YAu (Cmcm) was studied in DFT-r2SCAN, where its width of the hyperbolic frequency range equals 0.00 eV and its mean imaginary dielectric constant ε₂ due to interband transitions at wavelengths of 800 to 2500 nm equals 42.
LaPd4In8 (I4/mmm) was studied in DFT-r2SCAN, where its width of the hyperbolic frequency range equals 0.00 eV and its mean imaginary dielectric constant ε₂ due to interband transitions at wavelengths of 800 to 2500 nm equals 39.
Within DFT-r2SCAN, BaCa₂LaNi (P4/mmm) is found to have a width of the hyperbolic frequency range of 0.00 eV and a mean imaginary dielectric constant ε₂ due to interband transitions at wavelengths of 800 to 2500 nm of 27.
Within DFT-r2SCAN, YMgSn₂ (P4/mmm) is found to have a width of the hyperbolic frequency range of 0.00 eV and a mean imaginary dielectric constant ε₂ due to interband transitions at wavelengths of 800 to 2500 nm of 38.
Within DFT-r2SCAN, PdInGa (Pnma) is found to have a width of the hyperbolic frequency range of 0.00 eV and a mean imaginary dielectric constant ε₂ due to interband transitions at wavelengths of 800 to 2500 nm of 56.
Ni₂PdSe₄ (P1̄) was studied in DFT-r2SCAN, where its width of the hyperbolic frequency range equals 0.00 eV and its mean imaginary dielectric constant ε₂ due to interband transitions at wavelengths of 800 to 2500 nm equals 38.
Within DFT-r2SCAN, Sc2CoIr3Si4 (P-4m2) is found to have a width of the hyperbolic frequency range of 0.00 eV and a mean imaginary dielectric constant ε₂ due to interband transitions at wavelengths of 800 to 2500 nm of 40.
Within DFT-r2SCAN, LiLa₄Cd₃ (I4/mmm) is found to have a width of the hyperbolic frequency range of 0.00 eV and a mean imaginary dielectric constant ε₂ due to interband transitions at wavelengths of 800 to 2500 nm of 31.